Simulation summary

formula	case	functional	remark	transition level above valence band of amorphous Al2O3 (+2/+1) [eV]
V_O near the a-Al2O3/a-SiO2 interface	2.1 Å from interface 1 in a-Al2O3, coordinated by 3 Al	HISS	one site in one model; a metastable level in HSE06; an unsure charge correction; a lower structure may be missing; the same calculation in HSE06 missed its lab check	5.13